Computed values

Within GGA-PBEsol, ScAlN2 (Cm) (on the lattice of InAlN2) is found to have an average nearest-neighbor distance of 1.975 angstrom and an average nearest-neighbor distance at the 4-coordinate Sc site of 2.093 angstrom. Within GGA-PBE, rutile GeO2 (P42/mnm) (+2.25% biaxial strain in the (001) plane, other dimensions held) is found to have an average nearest-neighbor distance of 1.908 angstrom, a d_min(Ge–first shell) of 1.908 angstrom and a longest Ge–X distance (X = first-shell neighbor) of 2.008 angstrom. LaYAl2O6 (I-42m) (-3.6% uniaxial strain along [100], other dimensions held) was studied in GGA-PBEsol, where its average nearest-neighbor distance equals 1.969 angstrom, its d_min(Al–first shell) equals 1.857 angstrom and its longest Al–X distance (X = first-shell neighbor) equals 1.889 angstrom. Within GGA-PBEsol, 2H-AlN (+2% uniaxial strain along [0001], other dimensions held) is found to have an average nearest-neighbor distance of 1.902 angstrom, a d_min(N–first shell) of 1.902 angstrom and a longest N–X distance (X = first-shell neighbor) of 1.925 angstrom. Within GGA-PBE, rhombohedral Mo3NbTa (R3m, #160) (+3.6% uniaxial strain along [1-100], other dimensions held) is found to have an average nearest-neighbor distance of 2.762 angstrom, a d_min(Ta–first shell) of 2.792 angstrom and a longest Ta–X distance (X = first-shell neighbor) of 3.280 angstrom. SiZrO4 (I-4m2) (-3.6% biaxial strain in the (001) plane, other dimensions held) was studied in GGA-PBE, where its average nearest-neighbor distance equals 1.805 angstrom, its d_min(O–first shell) equals 1.737 angstrom and its longest O–X distance (X = first-shell neighbor) equals 1.830 angstrom. tetragonal GeZnTe2 (I4/mcm, #140) (on the lattice of SnZnTe2) was studied in GGA-PBEsol, where its average nearest-neighbor distance equals 2.907 angstrom and its average nearest-neighbor distance at the 4-coordinate Ge site equals 2.780 angstrom. monoclinic ZnFeSSe (Cm, #8) (+2.4% biaxial strain in the (001) plane, other dimensions held) was studied in GGA-PBE, where its average nearest-neighbor distance equals 2.391 angstrom, its d_min(S–first shell) equals 2.350 angstrom and its longest S–X distance (X = first-shell neighbor) equals 2.398 angstrom.